{"formula": "SiC", "sg": "No. 186", "case": "4H, relaxed (pure) shear in the (11-20)[0001] system", "xc": "r²SCAN", "length of the most stretched Si–C bond at 17.5% shear strain [Å]": 1.967, "length of the most stretched Si–C bond at 21% shear strain [Å]": 1.991, "length of the most stretched Si–C bond at 24.5% shear strain [Å]": 2.017, "length of the most stretched Si–C bond at 28% shear strain [Å]": 2.047, "length of the most stretched Si–C bond at 31.5% shear strain [Å]": 2.079}
{"formula": "Si", "sg": "Fd-3m", "case": "ordered alloy with C on 1 of 32 Si sites, neutral Si31C cell of symmetry I-43m, in tension along [111], other stresses relaxed", "xc": "r²SCAN", "length of the most stretched Si–C bond at 0% tensile strain [Å]": 1.996, "length of the most stretched Si–C bond at 1% tensile strain [Å]": 2.012, "length of the most stretched Si–C bond at 2.5% tensile strain [Å]": 2.034, "length of the most stretched Si–C bond at 5% tensile strain [Å]": 2.074, "length of the most stretched Si–C bond at 7.5% tensile strain [Å]": 2.132, "length of the most stretched Si–C bond at 10% tensile strain [Å]": 2.201}